DFT results

formula  case  method  Ek of CuCl normal to the surface (t = 125.63 fs) [eV]  Ek of CuCl normal to the surface (t = 147.58 fs) [eV]  Ek of CuCl normal to the surface (t = 176.81 fs) [eV]  Ek of CuCl normal to the surface (t = 203.26 fs) [eV]  Ek of CuCl normal to the surface (t = 243.45 fs) [eV]  Ek of CuCl normal to the surface (t = 292.35 fs) [eV]
Cl/Cu(111) at a coverage of 6.1 atoms/nm²  recoil ejection of CuCl from the surface, kick along the outward normal to the group CuCl as a whole with ligands that it shared with its neighbours, which has 9 Cu-Cu and 2 Cl-Cu bonds to the surface and whose Cu lies 1.86 Å below the highest atom, 0.66 nm² cell at 0 K, one trajectory after a recoil of 6.766 eV  r²SCAN molecular dynamics  2.47  2.11  1.62  1.11  0.67  0.48